Computed values

| Compound | Symmetry | Case | Functional | Surface energy γ [J m⁻²] |
|---|---|---|---|---|
| tetragonal Co2AgAl3(1 1 0) slab | P4/mmm, No. 123 | 6.0 Å film | DFT-PBEsol | 1.94 |
| Sc4Pd2CuIn | R-3m | (10-10) surface, 6.8 Å film | DFT-PBEsol | 1.46 |